First-principles data

r2SCAN+rVV10 gives Ge10Se3 in Im-3 (temperature: 300) a maximum directional lattice thermal conductivity at room temperature from the Boltzmann transport equation with r2SCAN of 5.05 W/m·K, a Tr(κ_L)/3 of the isotopically pure material at room temperature (BTE, r2SCAN functional) of 5.83 W/m·K, a 4ph scattering rate Γ_4ph normalised by the total rate for heat-carrying modes at room temperature (BTE with r2SCAN force constants) of 8.2 %, a phonon MFP at 50% of cumulative κ_L at room temperature from the Boltzmann transport equation with r2SCAN of 183.4 nm, an a-axis lattice thermal conductivity at room temperature (r2SCAN, phonon BTE) of 5.05 W/m·K and a lattice contribution to the thermal conductivity along b at room temperature (Boltzmann transport, r2SCAN meta-GGA) of 5.05 W/m·K.